Computed values

DFT (PBEsol) run on ZrAgAl in Cmcm, (100) surface, 9.3 Å thick layer finished: surface energy = 1.70 J/m2
DFT (PBEsol) run on SrScAgSeTe2 in Cmcm, (010) surface, 14.1 Å thick layer finished: surface energy = 0.67 J/m2